At the a mean-field microkinetic model on RPBE//rev-vdW-DF2 (worse than guessing on published processes) level, thermal ALD of Al3Sc on Al/Sc-terminated Al3Sc(111) from ScCp2Cl, then AlI3, then H2 (doses: 10 Pa for 2 s then 100 Pa for 10 s then 100 Pa for 10 s, with 5 s purges) (remark: this model missed its lab check; the model has no sink for the precursor's carbon, so any that stays limits growth; etching; that may be false, as this functional puts deposition too far uphill; the amount may depend on the film's assumed reach) shows a net areal density of Al atoms added per cycle at 300 °C of -11 atoms/nm², a net areal density of Sc atoms added per cycle at 300 °C of -3.8 atoms/nm², a net areal density of Al atoms added per cycle at 400 °C of -11 atoms/nm² and a net areal density of Sc atoms added per cycle at 400 °C of -3.8 atoms/nm².
According to a mean-field microkinetic model on RPBE//rev-vdW-DF2 (worse than guessing on published processes), RuAl thermal ALD with alternating Ru3(CO)12 and AlH(CH3)2 pulses, Ru3(CO)12 first, on Al-terminated RuAl(100) (doses: 10 Pa for 2 s then 100 Pa for 10 s, with 5 s purges) (remark: this model missed its lab check; growth from the precursor alone may be false; the model has no sink for the precursor's carbon, so any that stays limits growth; some by-products' volatility is assumed; the cycles deposit an excess of the co-reactant's metal, with solid C favoured; the co-reactant alone keeps depositing its own metal) has a net areal density of Al atoms added per cycle at 300 °C of 7.8 atoms/nm², a net areal density of Ru atoms added per cycle at 300 °C of 0.00 atoms/nm², a net areal density of Al atoms added per cycle at 400 °C of 1.7 atoms/nm² and a net areal density of Ru atoms added per cycle at 400 °C of 0.00 atoms/nm².